Calculated properties

Formula & Symmetry & System & experiment & Functional & Remark & EA [eV] \\
\hline
(1 1 1)-oriented anti-bixbyite Be3N2 surface & - & top layer 3 Be, then 3 Be and 6 Be, from the bulk band edges & - & HSE06 & - & 0.6 \\
SrY2RhO6 & P21/c & (001) surface, ending in YO over YO, from the bulk band edges & - & r2SCAN & - & 3.6 \\
(0 0 1)-oriented La2CuS4 surface & P21/c & top layer S, then Cu, from the bulk band edges & - & r2SCAN & - & 4.0 \\
(0 1 0)-oriented Sr3IrO6 surface & P21/c & top layer O, then O and SrO, from the bulk band edges & - & HSE06 & - & 4.3 \\
(1 1 0)-oriented YBiO4 surface & C2/c & top layer O, then Y, from the bulk band edges & - & HSE06 & - & 4.3 \\
(10-10)-oriented LiMg4Ru2H13 surface & P63/mmc & top layer half a layer of Mg4H6, then 4 H, from the bulk band edges & - & HSE06 & - & 1.5 \\
(10-11)-oriented Sr3Te2Se surface & P-3m1 & top layer half a layer of Se, then Sr, from the bulk band edges & - & r2SCAN+rVV10 & - & 2.8 \\
(1 0 1)-oriented CuSnIrS4 surface & Imma & top layer Cu, then 2 S, from the bulk band edges & - & r2SCAN & - & 5.1 \\
(1 0 0)-oriented La3CuO2S3 surface & Pnma & top layer S, then LaO, from the bulk band edges & - & HSE06 & - & 3.4 \\
harmunite (CaFe2O4) & - & (0 0 1) surface, top layer O, then O and Ca, from the bulk band edges & - & HSE06 & - & 3.7 \\
(2 1 0)-oriented B1 MgS surface & - & top layer MgS, then MgS, from the bulk band edges & - & HSE06 & - & 2.3 \\
(1 1 0)-oriented ordered CuIn0.5Ga0.5Te2 surface & I-4 & top layer CuInTe2, then Te, from the bulk band edges & - & HSE06 & - & 3.9 \\
Ca3Si8P14 & P21/c & (010) surface, ending in 3 P over 3 Si, from the bulk band edges & - & r2SCAN & - & 4.1 \\
CsTmCdTe3 & Cmcm & (010) surface, ending in half a plane of Cs over 2 Te, from the bulk band edges & - & HSE06 & 4f levels left out & 0.8 \\
(0 0 1)-oriented CaFe2O4-type SrY2O4 surface & - & top layer O, then O and Sr, from the bulk band edges & - & HSE06 & - & 1.0 \\
(1 0 0)-oriented Ca2NbMoO6 surface & C2/m & top layer Ca2O2, then 2 O, from the bulk band edges & - & r2SCAN+U & - & 1.1 \\
(0 0 1)-oriented BiCuPdS3 surface & P212121 & top layer Cu, then 2 S, from the bulk band edges & - & HSE06 & - & 4.4 \\
(1 1 2)-oriented C10H20CaN2O8S2 surface & P-1 & top layer O, then H, from the bulk band edges & - & HSE06 & - & 1.0 \\
(1 1 1)-oriented FeO surface & C2/m & top layer FeO, then FeO, from the bulk band edges & - & r2SCAN+U & - & 2.5 \\
(1 0 -1)-oriented Na2CaP2S6·8H2O surface & C2/c & top layer 4 H, then S, from the bulk band edges & - & r2SCAN+rVV10 & - & 2.0 \\
Ti2VO6 & P42/mnm & (110) surface, ending in 3 O over Ti4V2O6, from the bulk band edges & - & r2SCAN+U & - & 5.3 \\
(21-30)-oriented CdS surface & P63mc & top layer CdS, then CdS, from the bulk band edges & CdS (wurtzite, P63mc): electron affinity 4.73 eV & HSE06 & - & 4.6 \\
(1 0 -1)-oriented Sr2YSbO6 surface & P21/c & top layer O, then O and O, from the bulk band edges & - & HSE06 & - & 1.3 \\
(1 0 0)-oriented Sr2YAlS5 surface & Cmc21 & top layer Sr2YAlS5, then Sr2YAlS5, from the bulk band edges & - & HSE06 & - & 2.7 \\